[r2SCAN] Sn2PbZnSeTe3 (No. 38): average distance from Sn to its 2 nearest neighbors = 2.925 angstrom